| compound | symmetry | system | method | remark | result |
|---|---|---|---|---|---|
| AlCu | P4/mmm | - | r²SCAN | - | average DOS within approximately ±0.2 eV of the Fermi level 0.307 states/eV per atom; average vF 9.491 10⁵ m/s |
| Fe4Ni | - | (001) film, about 7 Å thick | GGA-PBEsol | - | average DOS within approximately ±0.2 eV of the Fermi level 1.340 states/eV per atom; spin polarisation near the Fermi level -74.14 %; maximum site-projected spin moment 2.908 μB |
| CoNiCu | No. 156 | - | GGA-PBE | - | average DOS within approximately ±0.2 eV of the Fermi level 1.120 states/eV per atom; average vF 2.908 10⁵ m/s; spin polarisation near the Fermi level -69.24 %; maximum site-projected spin moment 1.668 μB |
| bismuth-I(11-20) surface | - | 11.5 Å film | GGA-PBE | doubtful | average DOS within approximately ±0.2 eV of the Fermi level 0.121 states/eV per atom |
| V2MnFe(110) surface | No. 123 | 8.0 Å film | r²SCAN | doubtful | average DOS within approximately ±0.2 eV of the Fermi level 0.857 states/eV per atom |
| PdMg3(111) surface | No. 221 | 4.8 Å film | GGA-PBE | doubtful | average DOS within approximately ±0.2 eV of the Fermi level 0.558 states/eV per atom |
| AuCuSn2(010) surface | No. 44 | 16.0 Å film | GGA-PBE | - | average DOS within approximately ±0.2 eV of the Fermi level 0.463 states/eV per atom |
| MoGeSi | No. 107 | - | r²SCAN | - | average DOS within approximately ±0.2 eV of the Fermi level 0.093 states/eV per atom |
| VMnSi4 | C2/m | (100) surface, 7.5 Å film | GGA-PBEsol | doubtful | average DOS within approximately ±0.2 eV of the Fermi level 0.863 states/eV per atom |
| Hf2CN | R-3m | - | GGA-PBEsol | - | average DOS within approximately ±0.2 eV of the Fermi level 0.228 states/eV per atom |
| SnCu | - | (10-10) film, about 11 Å thick, with Pt for the outermost Sn | GGA-PBE | - | average DOS within approximately ±0.2 eV of the Fermi level 0.356 states/eV per atom |
| MgTaN2 | - | (110) film, about 9 Å thick ({100} on the underlying cubic axes), with Zn for the outermost Mg | WC | - | average DOS within approximately ±0.2 eV of the Fermi level 0.172 states/eV per atom |
| SrPd2As2(100) surface | No. 139 | 6.5 Å film | GGA-PBEsol | doubtful | average DOS within approximately ±0.2 eV of the Fermi level 0.460 states/eV per atom |
| ZrSnSe2S2 | P2/m | sheet, 3 layers | LDA | - | average DOS within approximately ±0.2 eV of the Fermi level 0.206 states/eV per atom |
| Cu (copper) | - | (111) film, about 10 Å thick, with Ag for the outermost Cu | PW91 | - | average DOS within approximately ±0.2 eV of the Fermi level 0.291 states/eV per atom |
| alpha-Bi2Pd(010) surface | No. 12 | 4.3 Å film | GGA-PBE | - | average DOS within approximately ±0.2 eV of the Fermi level 0.572 states/eV per atom |